Calculated properties

the RPA on a second structure type (on r2SCAN's orbitals) gives LiBr (F-43m) (type: rock salt) a ΔE_RPA (rock salt − this phase) of -4 meV atom⁻¹.